{"compound": "a free-standing (-111) film of 6 cation layers cut from monoclinic (P21/c) HfO2", "system": "bare, doped with 1 Nb for Hf and 1 N for O per 44 Å² cell, dopants in the outermost cation layer", "method": "r2SCAN on r2SCAN+rVV10 geometries", "remark": "not checked against measurements", "solution energy (taking up monoclinic NbON and giving off monoclinic HfO2) [eV per Nb]": 0.046, "doping-induced change in the vacuum level difference (dopant-side surface minus opposite surface) [eV]": -0.22}